Simulation summary

We ran r2SCAN on Li2NiAl2O5 (space group Cm) and found that its calculated density is 4.21 g/cm3, its ΔE vs. competing phases is 32 meV atom⁻¹ and its cohesive energy is 5.50 eV per atom.

Experimentally, Mn2SiO4 (tephroite, Pnma) has a density of 4.1 g/cm³ (mineral specific gravity). We ran r2SCAN on Mn2SiO4 (space group Pc) and found that its calculated density is 3.59 g/cm3 and its cohesive energy is 5.59 eV per atom.

We ran r2SCAN on Zr8H9 (space group F-43m) and found that its calculated density is 5.70 g/cm3, its ΔE vs. competing phases is 71 meV atom⁻¹, its cohesive energy is 4.36 eV per atom and its DOS at E_F is 0.56 per eV per atom.

Experimentally, U2SbN2 (I4/mmm) has a density of 11.116 g/cm³ ((Na0.25Bi0.75)2O2Cl type, X-ray density). When U2SbN2 (space group I4/mmm) is calculated with r2SCAN, the calculated density is 11.04 g/cm3, the ΔE vs. competing phases is -167 meV atom⁻¹, the cohesive energy is 6.10 eV per atom and the DOS at E_F is 0.47 per eV per atom.

Measurements on AlPO4 (phase not stated) find a density of 2566 kg/m³ (298 K). We ran r2SCAN on AlPO4 (space group Cc) and found that its calculated density is 2.17 g/cm3, its ΔE vs. competing phases is 8 meV atom⁻¹ and its cohesive energy is 5.91 eV per atom.

In experiments on Li2MnO3 (C2/m), the density is 3.9 g/cm³ (monoclinic). We ran r2SCAN on layered Li2MnO3 and found that its calculated density is 3.95 g/cm3 and its cohesive energy is 4.74 eV per atom.

When ZrO2 (P21/c) is measured, the cohesive energy is 7.59 eV per atom (atomization enthalpy at 298 K, from measured heats, thermochemical cycle). When ZrO2 (phase not stated) is measured, the density is 6.1 g/cm³ (ceramic, hot isostatically pressed). We ran r2SCAN on anatase-type ZrO2 and found that its calculated density is 4.75 g/cm3, its ΔE vs. competing phases is 48 meV atom⁻¹ and its cohesive energy is 7.48 eV per atom.

When La2SnI2 (space group P-3m1) is calculated with r2SCAN, the calculated density is 5.13 g/cm3, the ΔE vs. competing phases is -26 meV atom⁻¹ and the cohesive energy is 4.17 eV per atom.

We ran rev-vdW-DF2 on SO3Cl2 (space group P21) and found that its calculated density is 2.05 g/cm3 and its ΔE vs. competing phases is 114 meV atom⁻¹.

We ran r2SCAN on Li3Mn3BiAs2 (space group P-62m) and found that its calculated density is 5.23 g/cm3 and its cohesive energy is 2.96 eV per atom.

When CuZnO2 (space group Pmma) is calculated with r2SCAN, the calculated density is 6.88 g/cm3, the ΔE vs. competing phases is 91 meV atom⁻¹ and the cohesive energy is 3.87 eV per atom.

Experiment gives ZnSnSb2 (I-42d) a density of 5.752 g/cm³ (chalcopyrite, X-ray). We ran r2SCAN+rVV10 on chalcopyrite ZnSnSb2 and found that its calculated density is 5.72 g/cm3, its ΔE vs. competing phases is -41 meV atom⁻¹ and its cohesive energy is 2.77 eV per atom.